Simulation summary

ScTbB4 in P6/mmm, no. 191 was studied in r²SCAN (remark: 4f moments left out), where its magnetization M equals 0.0 μB per atom.
β-arsenic tritelluride in R-3m, no. 166 (carriers: electrons, per-atom: 0.05) was studied in r²SCAN, where its superconducting critical temperature Tc with 0.05 added electrons per atom in r2SCAN equals 7.1 K, its anisotropic Tc at a doping of 0.05 electrons per atom (r2SCAN) equals 7.2 K, its e-ph coupling parameter for 0.05 excess electrons per atom using the r²SCAN functional equals 0.98 and its ω_log (r2SCAN, electron doping of 0.05 e/atom) equals 8.9 meV.
Y3CO in C2/m (spin-orbit: if heavy) was studied in r²SCAN with the coupling to phonons, where its linear specific heat coefficient γel (r2SCAN, incl. any SOC correction) equals 7.88 mJ/(mol K²).
Within r²SCAN+U, V4BaO9 in P4/n, no. 85 is found to have an E_form of -2.6 eV/atom.